First-principles data

r2SCAN ΔSCF on r2SCAN+rVV10 geometries run on bare InP(110), Cl atom (bonded to P and In of the surface) of reacted ClF3 (split into Cl (on In and P), 2 × F (on In) and F (on P)), coverage 0.68 per nm² (remark: its lab check passed, but had no case like this; other products may be lower) finished: core-level Cl 2p3/2 binding energy (from the vacuum level of the adsorbate-free surface, calibrated to one measured line) = 204.91 eV
HSE06 on r2SCAN geometries run on amorphous Ga-Zn oxide (Ga:Zn = 1:2), O atom (bonded to 1 Ga and 3 Zn; 3.53 Å from the defect) at an O vacancy (charge 0; the missing O was bonded to 1 Ga and 2 Zn; nearest metals Ga at 1.5 Å, Zn at 1.5 Å, Zn at 2.1 Å, Ga at 3.2 Å and Zn at 3.4 Å) (remark: such values missed their lab check; a learned potential made the glass) finished: quadrupole coupling C_Q of ¹⁷O = 3.51 MHz
r²SCAN run on monoclinic zirconium(IV) oxide [#14], vanadium-on-zirconium substitution, ground-state structure at each charge state q (remark: not checked against measurements) finished: transition level above valence band (+1/0) = 1.52 eV, pressure coefficient of the transition level's height above the valence band (+1/0) = -15 meV/GPa, pressure coefficient of the transition level's depth below the conduction band (+1/0) = 15 meV/GPa
rev-vdW-DF2 run on pristine Ru(0001), band of the rock of CH3 bonded to Si (mixed with the rock of CH3 bonded to Ru and Si; one mode per cell) at the reacting site before the step Cl* + SiMe3* → SiMe3Cl (earlier: SiMe3Cl dissociates at its bond to Cl), lateral cell size 1.0 nm² (remark: not checked against measurements) finished: infrared intensity (per cell, field normal to the surface) = 0.5 km/mol
r²SCAN run on an extra Mo atom in amorphous MgAl2O4, charge 0, mean over cells (remark: a learned potential made the glass) finished: Bader charge of Mo (at the start of migration) = 0.08 e, net spin moment (at the start of migration) = 2 μB, distance from Mo to its nearest atom (at the start of migration) = 2.08 Å, strain energy of the glass (at the start of migration) = 4.04 eV
transition-state theory on HSE06-D3(BJ)//r2SCAN+rVV10 with a ωB97M-V cluster correction run on α-cristobalite SiO₂(101) slab with 4.9 single Si–OH groups per square nanometer of surface, reaction O-SiH3* + glycol → O-SiH2(OCH2CH2OH)* + H2 (co-reactant's ligand exchange; following O-H* + SiH3(NiPr2) → O-SiH3* + HNiPr2; the grafted Si is bonded to one O of the surface), periodic cell with a 1.63 nm² cross section (remark: r2SCAN+rVV10 missed its lab check on barriers; a higher saddle may lie on the way) finished: log10 of the rate constant of crossing the barrier in s⁻¹ (from the adsorbed state, 300 °C) = -1.4, log10 of the rate constant of crossing the barrier in s⁻¹ (from the adsorbed state, 400 °C) = 0.5
r²SCAN run on monoclinic hafnium(IV) oxide, indium-on-hafnium substitution neighboring copper in an interstitial position (In_{Hf}–Cuᵢ), charge state 0 finished: Bader charge of O (one atom 5.7 Å from the defect's centre) = -1.35 e
r²SCAN run on interstitial O₂ in amorphous Ga-Zn-O (Ga:Zn = 1:1), charge 0, as a triplet O2 molecule, with O bonded to Zn at 2.36 Å, and O bonded to no metal (remark: a learned potential made the glass) finished: O-O bond length = 1.215 Å, highest harmonic wavenumber of the defect's atoms, with the host held = 1507 cm-1, mean Bader charge of that O = -0.07 e
RPBE + harmonic transition-state theory on rescaled rev-vdW-DF2 geometries and vibrations run on inward hopping of F at the Si termination of ZrSi₂(021), axes c < a < b, 1.6 F atoms/nm², from its most stable site up to 2.58 Å deep to that 2.58 to 5.16 Å deep (remark: not checked against measurements; the saddle leads to a state with a displaced host atom) finished: log10 of the rate constant in s⁻¹ (200 °C) = 4.8, log10 of the rate constant in s⁻¹ (300 °C) = 6.2, log10 of the rate constant in s⁻¹ (400 °C) = 7.2
GGA-PBEsol run on isolated Al adatom at an Mg-alloyed B-type step edge on Al(111) (Mg in alternate edge sites) (remark: the same calculation in r2SCAN+rVV10 missed its lab check on metal adatoms; the added element's arrangement is assumed) finished: adsorption energy at the step's foot, from the free atom (negative if bound) = -3.425 eV
ωB97M-V//r2SCAN+rVV10 run on HfF4(100), ligand transfer F* + Ti(NMe2)4 → NMe2* + TiF(NMe2)3, which hands NMe2 to a top Hf atom (originally bonded to 6 F), 1.52 nm² cell (remark: not checked against measurements) finished: adsorption energy before reaction (negative if bound) = -2.02 eV, reaction energy (from the separated reactants to the separated products) = -0.52 eV, reaction energy (from the separated reactants to the adsorbed products, before desorption) = -1.97 eV, desorption energy of the gaseous product = 1.44 eV
HSE run on alpha-Al2O3 [R-3c], Ca on Al's site next to Hf on Al's site, in its lowest form at each charge (remark: the supercell may bias an open shell's anisotropy; not checked against measurements) finished: change in formation energy at a hydrostatic volume change of -1.5% (charge -1, Fermi level at the valence band top) = 598 meV, change in formation energy at a hydrostatic volume change of +1.5% (charge -1, Fermi level at the valence band top) = -582 meV, change in formation energy at -2% biaxial strain in the (001) plane (charge -1, Fermi level at the valence band top) = 1526 meV, change in formation energy at +2% biaxial strain in the (001) plane (charge -1, Fermi level at the valence band top) = -1680 meV, change in formation energy at -1% strain under uniaxial stress along [100] in the most favourable orientation (charge -1, Fermi level at the valence band top) = 258 meV, change in formation energy at +1% strain under uniaxial stress along [100] in the most favourable orientation (charge -1, Fermi level at the valence band top) = -302 meV